Simulation summary

## aqueous [Zn(C4H4O6)(OH)(H2O)3]⁻, distorted trigonal bipyramidal, singlet, ligand bound by 1 carboxyl O, protonated at alcohol O ×2; ligand, in any protonation state: L-tartrate
B3LYP-D4/C-PCM with no outer waters results
Zn–O(carboxyl) distance: 2.029 Å
zinc–hydroxide bond length: 1.908 Å
shortest Zn–O(water) distance: 2.100 Å
longest Zn–O(aqua) distance: 2.225 Å

## [Zn(CHO2)(H2O)5]⁺ in aqueous solution, octahedral, singlet, ligand bound by 1 carboxyl O; ligand, in any protonation state: formate
B3LYP-D4/C-PCM with no outer waters results
Zn–O(carboxyl) distance: 2.060 Å
shortest Zn–O(water) distance: 2.121 Å
longest Zn–O(aqua) distance: 2.158 Å